DFT results

| compound | symmetry | system | method | remark | result | expt. |
|---|---|---|---|---|---|---|
| Sr2HfNbSe6 | P4/mmm | - | SOGGA | - | optical reflectance for 589 nm light 37.34 %; index of refraction at 589 nm 2.247; extinction coefficient k at 589 nm 1.950; index of refraction at 193 nm 1.831; extinction coefficient k at 193 nm 1.641 | - |
| La2Pt4InPb3 | P-4m2 | - | MS2 | doubtful | optical reflectance for 589 nm light 54.32 %; extinction coefficient k at 589 nm 3.014 | - |
| CdSc2SnO6 | R3 | +1% uniaxial strain along [0001] | HSE06+BSE | - | optical reflectance for 589 nm light 14.22 %; index of refraction at 589 nm 2.211 | - |
| HfRhIn₅ | #123 | at p = 1 GPa | PBEsol | - | optical reflectance for 589 nm light 54.80 %; index of refraction at 589 nm 3.218; extinction coefficient k at 589 nm 3.269; index of refraction at 193 nm 0.862; extinction coefficient k at 193 nm 2.477 | - |
| Cs2PdCdBr6 | I4/mmm | - | HSE06 | doubtful: two programs disagree under PBEsol | optical reflectance for 589 nm light 13.33 % | - |
| BaSrO4 | C2/m | at 4 GPa | sX-LDA | - | optical reflectance for 589 nm light 9.412 %; index of refraction at 589 nm 1.885; extinction coefficient k at 589 nm 0.000; index of refraction at 193 nm 2.112; extinction coefficient k at 193 nm 0.062 | - |
| Ti4B3C | Pm-3m | - | PBEsol | - | optical reflectance for 589 nm light 47.24 %; index of refraction at 589 nm 2.489; extinction coefficient k at 589 nm 2.588; index of refraction at 193 nm 1.682; extinction coefficient k at 193 nm 2.873 | - |
| PbGe₂Si₅ | #25 | - | r2SCAN+rVV10 | - | optical reflectance for 589 nm light 43.27 %; extinction coefficient k at 589 nm 0.845; index of refraction at 193 nm 0.875; extinction coefficient k at 193 nm 2.659 | - |
| trisilver phosphate | #215 | - | PBEsol | - | optical reflectance for 589 nm light 13.37 %; index of refraction at 589 nm 2.088; extinction coefficient k at 589 nm 0.324; index of refraction at 193 nm 2.088; extinction coefficient k at 193 nm 0.808 | Ag3PO4 (cubic, H2_1 type): refractive index = 1.975 (at 589 nm) |
| ZrSnS₂Te₂ | #164 | - | BEEF-vdW | - | optical reflectance for 589 nm light 38.83 %; index of refraction at 589 nm 3.395; extinction coefficient k at 589 nm 1.698; index of refraction at 193 nm 1.025; extinction coefficient k at 193 nm 2.259 | - |
| TaVSi₆C₈ | #6 | under uniaxial strain of -3% in the [100] direction | r2SCAN | - | optical reflectance for 589 nm light 28.72 %; index of refraction at 589 nm 3.250; extinction coefficient k at 589 nm 0.421; index of refraction at 193 nm 2.856; extinction coefficient k at 193 nm 1.323 | - |
| Cs2AuRhCl6 | Fm-3m | - | WC | - | optical reflectance for 589 nm light 46.74 %; index of refraction at 589 nm 1.289; extinction coefficient k at 589 nm 2.108; index of refraction at 193 nm 1.987; extinction coefficient k at 193 nm 0.391 | - |
| CsCl-type lead monotelluride | - | - | LDA | - | optical reflectance for 589 nm light 63.55 %; index of refraction at 589 nm 3.842; extinction coefficient k at 589 nm 4.327; index of refraction at 193 nm 0.801; extinction coefficient k at 193 nm 1.917 | PbTe (Fm-3m): refractive index = 5.5 (at 10600 nm, 298 K) |
| WAs | #62 | - | MGGAC | - | optical reflectance for 589 nm light 50.85 %; index of refraction at 589 nm 3.519; extinction coefficient k at 589 nm 2.867; index of refraction at 193 nm 2.369; extinction coefficient k at 193 nm 2.565 | - |
| HfPd₄Sn₃ | #166 | cell parameters taken from HfPd₄Al₃ | r2SCAN | - | optical reflectance for 589 nm light 53.76 %; index of refraction at 589 nm 3.788; extinction coefficient k at 589 nm 3.137; index of refraction at 193 nm 2.114; extinction coefficient k at 193 nm 1.927 | - |
| rock-salt stannous telluride | #225 | - | vdW-DF-cx | - | optical reflectance for 589 nm light 72.58 %; index of refraction at 589 nm 3.292; extinction coefficient k at 589 nm 5.441; index of refraction at 193 nm 1.506; extinction coefficient k at 193 nm 2.074 | refractive index = 6.5 |